Calculated properties

cubic NiP₂ (Pa3̄, no. 205) by r2SCAN -> shear modulus 121 GPa, Young's modulus 288 GPa
ZnBi2 (P41212) by r2SCAN -> shear modulus 16 GPa, Young's modulus 41 GPa
Cs₄BiFeO₆ (Pmmn, no. 59) by r2SCAN+U -> shear modulus 18 GPa, Young's modulus 47 GPa
Li₂In₂AlGe₂As (Imm2, no. 44) by r2SCAN -> shear modulus 41 GPa, Young's modulus 98 GPa
BaInP (Pnma, no. 62) by r2SCAN -> shear modulus 20 GPa, Young's modulus 49 GPa
LiInS₂ (Fd3̄m, no. 227) by r2SCAN -> shear modulus 38 GPa, Young's modulus 93 GPa
ZrNb₇ (P4/mmm, no. 123) by r2SCAN -> shear modulus 12 GPa, Young's modulus 34 GPa
NaZnP (P4/nmm) by r2SCAN -> shear modulus 30 GPa, Young's modulus 75 GPa
TlSbPo₂ (P6₃/mmc, no. 194) by r2SCAN+rVV10 -> shear modulus 16 GPa, Young's modulus 41 GPa
ordered Hf₀.₂₅Zr₀.₇₅N (Pm3̄m, no. 221) by r2SCAN -> shear modulus 161 GPa, Young's modulus 403 GPa
Bi₂SnS₄ (P6₃mc, no. 186) by r2SCAN+rVV10 -> shear modulus 22 GPa, Young's modulus 55 GPa
FeCoNi₂ (I4/mmm, no. 139) by r2SCAN -> shear modulus 83 GPa, Young's modulus 219 GPa